Computed values

compound & case & method & remark & result \\
\hline
reaction Al(dmap)Cl2* → AlCl2* + dmap* on Al/Ni-terminated NiAl(110) & dmap: 1-dimethylamino-2-propoxide & optB88-vdW//rev-vdW-DF2 & the same calculation in rev-vdW-DF2 missed its lab check; DFT didn't follow the whole path & transition-state energy referenced to the vapour-phase reactant -0.59 eV \\
amorphous multicomponent oxide with In, Ga and Zn cations in a mole ratio of 3:1:1 & O atom (bonded to 1 In and 2 Ga at 1.86 to 2.15 Å), no defects, quench #1 & r2SCAN with semicore states & such values missed their lab check; a learned potential made the glass & nuclear quadrupole coupling constant C_Q of ¹⁷O 6.04 MHz \\